Br1 Cl1 Ge4 P2, 2D form; DFT (PBEsol) (remark: doubtful); ionization potential 5.4 eV
trigonal Be1 Mg1 O2 (P3m1, No. 156); DFT (r2SCAN); theoretical smallest direct gap 5.188 eV
orthorhombic Ga1 In3 P4 (Amm2, No. 38), point defect V_P^{0} (next to 1 Ga and 3 In), 32 atoms per supercell, pure elements as reference; PET-OMAD-S (machine-learned potential); defect formation energy 2.1 eV
Pt3 Sc2 Si2, (010)-cut slab, approximately 9 Å thick, with Lu on the outermost Sc sites; DFT (PBE); work function 3.4 eV